| Crystal | Symmetry | System | Method | Remark | Number of singly occupied orbitals in the +1 charge state | Number of singly occupied orbitals in the 0 charge state | Number of singly occupied orbitals in the -1 charge state |
|---|---|---|---|---|---|---|---|
| monoclinic Ta₂O₃(TeO₃)₂ | P2₁/c | F replacing O (F_O), site 4e at 0.28 0.07 0.91 | r²SCAN with HSE06 band edges | further charges may be stable | 0.00 | 1 | 0.00 |